Computed values

According to PET-MAD-S 1.6 (machine-learned potential), cubic PtBiS (001) (P213, cubic) (9.4 Å film) has a surface formation energy of 0.50 J/m^2.
According to DFT-r2SCAN, tetragonal Ni4Cu3 (100) (I4/mmm, tetragonal) (3.7 Å film) has a surface formation energy of 2.16 J/m^2.
At the DFT-HSE06 level, orthorhombic CaAuAl2 (001) (Cmcm, orthorhombic) (10.5 Å film) (remark: doubtful: it includes the strain energy of another functional's geometry) shows a surface formation energy of 1.39 J/m^2.
According to MACE-MPA-0 (machine-learned potential), orthorhombic LaIrAl2 (001) (Cmcm, orthorhombic) (14.6 Å film) has a surface formation energy of 1.24 J/m^2.